DFT results

## tetragonal V7Rh [I4/mmm], Cr_{V} (next to 1 Rh and 13 V), substitution level 1/28
r²SCAN+rVV10 results
density of states within about 0.4 eV of the Fermi level: 0.911 states/eV per atom